DFT results

RPBE//rev-vdW-DF2 gives adsorbed Rh(c-CCHCHCHCH)(CO)2 on Rh(100) (remark: the same calculation in rev-vdW-DF2 missed its lab check; an adsorbate's ring lies on the surface, and has nearly left its metal) a formation energy (against Rh(s), CH4(g), H2O(g) and H2(g)) of 8.66 eV.